First-principles data

diamond cubic Si [Fd-3m], Ga on Si's site next to a vacancy of Si
functional: r2SCAN
E_rel (lowest found at r = 3.85 Å, q = -1, zero at the nearest pair): 0.58 eV
E_rel (lowest found at r = 4.52 Å, q = -1, zero at the nearest pair): 0.90 eV
E_rel (lowest found at r = 5.45 Å, q = -1, zero at the nearest pair): 0.90 eV

wurtzite GaN [P63mc, No. 186], pair made of a substitutional Sc impurity at the Ga site and a substitutional Si impurity at the Ga site (ScGa–SiGa)
functional: r2SCAN
E_rel (lowest found at r = 4.5 Å, q = +1, zero at the nearest pair): 0.09 eV